Computed values

Q: What does r2SCAN meta-GGA give for C1 Co1 Zr1 (P-62m)?
A: The Zr 4d contribution to N(E_F) in states per eV per Zr atom is 0.26, the Co 3d contribution to N(E_F) in states per eV per Co atom is 0.33 and the C 2p contribution to N(E_F) in states per eV per C atom is 0.10.

Q: What does r2SCAN+U give for ZnNiCoF6 (P-31c)?
A: The second-order elastic constant C11 is 181 GPa, the second-order elastic constant C12 is 98.5 GPa, the second-order elastic constant C13 is 91.2 GPa, the second-order elastic constant C33 is 125 GPa, the second-order elastic constant C44 is 59.0 GPa and the second-order elastic constant C15 is -0.9 GPa.

Q: What does r2SCAN+U give for NiBO3 (R-3c)?
A: The V/N is 8.4 Å^3/atom.

Q: What does r2SCAN meta-GGA give for K4 O4 Pt1 (I4/m)?
A: The V/N is 18.1 Å^3/atom.

Q: What does r2SCAN meta-GGA give for Ca1 Zn4 (I4/mmm)?
A: The Bader volume averaged over Ca sites is 14.5 Å³ and the Bader volume averaged over Zn sites is 19.5 Å³.

Task: estimate the r2SCAN meta-GGA result for BaTaVO6 (P3).
Answer: second-order elastic constant C15 19.2 GPa

Task: estimate the r2SCAN+rVV10 result for Ag1 As1 Sr2 (Amm2).
Answer: Bader volume averaged over Sr sites 21.1 Å³, Bader volume averaged over Ag sites 35.4 Å³ and Bader volume averaged over As sites 38.3 Å³

Q: What does r2SCAN meta-GGA give for Ag1 Ca2 S5 U1 (Cmc2_1)?
A: The occupation n_4d per Ag atom is 9.8, the silver 4d band centre (filled states only, valence band top at zero) is -3.12 eV, the occupation n_6d per U atom is 2.7, the occupation n_5f per U atom is 2.8, the uranium 5f band centre (filled states only, valence band top at zero) is -1.05 eV and the occupation n_3p per S atom is 4.8.